Simulation summary

Formula	Symmetry	Theory	Remark	Pugh's ratio B/G	Speed of sound (longitudinal) [km/s]	Transverse speed of sound [km/s]	Average elastic wave velocity v_m [km/s]	θ_D [K]	Minimum lattice thermal conductivity [W m⁻¹ K⁻¹]
Nb2Pd3	I4/mmm	r2SCAN	metallic, and in good metals electrons carry most of the heat	2.76	5.23	2.58	2.90	344	0.92
ScPSe4	C2/m	r²SCAN+rVV10	-	1.99	3.11	1.71	1.90	192	0.42
SrNi3(CO3)4	R32	r²SCAN+U	-	2.98	6.62	3.18	3.58	490	1.5
CaCuAl2	Cmcm	r2SCAN	metallic, and in good metals electrons carry most of the heat	1.23	5.96	3.73	4.11	457	1.0
Ti2NbS6	C2/m	r²SCAN+rVV10	metallic, and in good metals electrons carry most of the heat	1.93	4.52	2.51	2.79	307	0.72
CuSc5S4	C2/m	r2SCAN	metallic, and in good metals electrons carry most of the heat	1.68	6.72	3.87	4.30	489	1.2
CoSb2S2O4F12	P-1	r²SCAN+U+rVV10	-	2.34	2.80	1.46	1.63	199	0.53
Ba4Al3Si5	P-6m2	r2SCAN	metallic, and in good metals electrons carry most of the heat	1.36	5.09	3.10	3.42	339	0.69
Ba2Pt2GaSn3	Cm	r2SCAN	metallic, and in good metals electrons carry most of the heat	2.44	3.28	1.69	1.89	188	0.42
PbSeO4 (lead(II) selenate)	P21/c	r2SCAN	-	2.41	3.72	1.92	2.15	259	0.69
Ca2Rh3As2	C2/m	r2SCAN	metallic, and in good metals electrons carry most of the heat	2.16	4.31	2.30	2.57	289	0.71
HoCu4Al8	I4/mmm	r2SCAN	metallic, and in good metals electrons carry most of the heat	1.57	6.24	3.66	4.06	491	1.2
Ti5Co6In	Cmmm	r2SCAN	metallic, and in good metals electrons carry most of the heat	1.69	6.31	3.63	4.03	503	1.3
Zr3NiPt2Al3	P-62m	r2SCAN	metallic, and in good metals electrons carry most of the heat	2.03	5.55	3.03	3.38	390	0.97
Y2Pd4AlSn	P-3m1	r2SCAN	metallic, and in good metals electrons carry most of the heat	2.94	4.56	2.21	2.48	274	0.69
VCuAl	P4/nmm	r2SCAN	metallic, and in good metals electrons carry most of the heat	1.88	6.62	3.69	4.11	518	1.4
EuMnOS	P63mc	r2SCAN	-	2.15	4.42	2.36	2.64	296	0.72
Hf2NiZn3	Pmm2	r2SCAN	metallic, and in good metals electrons carry most of the heat	2.05	4.44	2.41	2.69	319	0.81
CrMo2Se2S4	R3m	r²SCAN+rVV10	-	1.55	4.26	2.51	2.78	312	0.73
Mg2TiGeN4	Pmn21	r2SCAN	-	2.13	8.05	4.32	4.83	627	1.8
perovskite TlCrO3	-	r²SCAN+U	-	2.18	5.89	3.14	3.51	469	1.4
Y3RhPt2In2Sn	Amm2	r2SCAN	metallic, and in good metals electrons carry most of the heat	2.59	4.20	2.12	2.37	255	0.61
Sr2FeF6	P21/c	r²SCAN+U	-	2.07	4.16	2.25	2.51	303	0.79
C23H30O9	P1	r²SCAN+rVV10	-	2.23	3.46	1.83	2.05	295	0.93